First-principles data

According to r²SCAN+rVV10, the reaction O-H* + Hf(NEtMe)4 → O-Hf(NEtMe)3* + HNEtMe (Hf(NEtMe)4 = tetrakis(ethylmethylamido)hafnium) at a full inhibitor layer of bis(dimethylamino)dimethylsilane (bound by SiMe2(NMe2)2 + H* → SiC4H12N* + C2H7N; 2.1 per nm²) on amorphous SiO2 with 4.1 OH per nm² (1.45 nm² cell) (remark: not checked against measurements; from a constrained structure, not a true saddle; one patch of a glass that a learned potential made; the slab has a lower form) has a transition-state energy referenced to the reactants at infinite separation of 0.04 eV and an activation energy E_a referenced to the adsorbed state of 0.83 eV.